Calculated properties

mBEEF predicts that monoclinic Sc4Ni6SnGe3 (scandium nickel tin germanide) [Pm, #6] (external pressure of 3 GPa) has a DOS within ~0.4 eV of EF of 0.615 states/eV per atom.